Calculated properties

trigonal MnNiSb₂ (P-3m1, trigonal) by PET-OMat-S (machine-learned potential) (remark: not the ground state) => B0 65 GPa